Calculated properties

1. rhombohedral Li4SrP2 (No. 166), point defect Li_Sr, at the chemical potential limit most favorable to the defect: r2SCAN with HSE06 band edges defect formation enthalpy with the Fermi energy at midgap 0.77 eV
2. hexagonal CaGa2P2 (No. 194), point defect N_P, at the chemical potential limit most favorable to the defect: r2SCAN with HSE06 band edges defect formation enthalpy with the Fermi energy at midgap 1.23 eV
3. rhombohedral Zn4TeSe3 (No. 160), point defect Te_Se, 3a site, fractional coordinates 0, 0, 0.06, growth limit where the defect forms most readily: r2SCAN+rVV10 with HSE06 band edges defect formation enthalpy with the Fermi energy at midgap 0.03 eV
4. Sc2TeSe2 (Immm), Sc vacancy, in the growth that favours it most: r2SCAN+rVV10 with HSE06 band edges defect formation enthalpy with the Fermi energy at midgap 1.59 eV
5. rhombohedral ZnAlAsS (No. 160), point defect Si_Al, at the chemical potential limit most favorable to the defect: r2SCAN with HSE06 band edges defect formation enthalpy with the Fermi energy at midgap 0.43 eV
6. tetragonal CuGa3As2Te2 (No. 115), point defect Mg_Cu, at the chemical potential limit most favorable to the defect: r2SCAN+rVV10 with HSE06 band edges defect formation enthalpy with the Fermi energy at midgap 0.76 eV
7. triclinic Na2Ba2UO2S4 (No. 2), point defect Mg_Na, at the chemical potential limit most favorable to the defect: r2SCAN with HSE06 band edges (remark: further charges may be stable) defect formation enthalpy with the Fermi energy at midgap 0.66 eV
8. trigonal lithium metaniobate, point defect Al_Li, at the chemical potential limit most favorable to the defect: r2SCAN with HSE06 band edges (remark: further charges may be stable) defect formation enthalpy with the Fermi energy at midgap -2.59 eV